First-principles data

formula & symmetry & system & functional & remark & ω_max(Γ) [cm-1] \\
\hline
InN3ScY & P3m1 & -3% uniaxial strain along [0001] & DFT-PBEsol & without LO-TO splitting & 593 \\